DFT results

| Compound | Symmetry | Theory | d_interlayer (bulk) [Å] | Closest atomic contact between neighboring layers [Å] |
|---|---|---|---|---|
| iron niobium sulfide FeNb4S8 | C2/m | r²SCAN+rVV10 | 12.06 | 3.45 |
| ordered RhSI0.5Br0.5 | Cm | r²SCAN+rVV10 | 5.99 | 3.70 |
| Y7C3OI6 | Pmma | r²SCAN+rVV10 | 10.83 | 3.82 |
| cerium iron chloride CeFeCl6 | C2/m | r²SCAN+U+rVV10 | 5.48 | 3.65 |